compound & symmetry & functional & anisotropy field μ0H_a (r2SCAN) [T] & magnetic hardness parameter κ (r2SCAN) & theoretical maximum energy product (r2SCAN) [kJ/m³] & magnetization μ_0M (r2SCAN) [T] \\
\hline
tetragonal Fe₃H & I4/mmm, No. 139 & r2SCAN & -1.1 & 0.00 & 0 & 2.43 \\